Formula & Case & Theory & Result \\
\hline
polar Pca2₁ phase of ZrO$_2$ with 6.25 cat.% Ge & (001) film at -3% biaxial strain, one quasi-random Zr30Ge2O64 cell & r²SCAN+rVV10 & average Z*$_{Born}$(Ge) 4.49 e; average Z*$_{Born}$(Zr) 5.36 e; average Z*$_{Born}$(O) -2.65 e \\
polar Pca2₁ phase of Hf$_{0.5}$Zr$_{0.5}$O$_2$ with 6.25 cat.% Ge & (001) film at -1% biaxial strain, one quasi-random Hf15Zr15Ge2O64 cell & r²SCAN+rVV10 & average Z*$_{Born}$(Ge) 4.44 e; average Z*$_{Born}$(Hf) 5.24 e; average Z*$_{Born}$(Zr) 5.31 e; average Z*$_{Born}$(O) -2.61 e \\